Simulation summary

1. ordered Sn0.25Ge0.5Si0.25 (I-42d, tetragonal): DFT (r2SCAN) rigidity modulus 49 GPa, Young modulus 118 GPa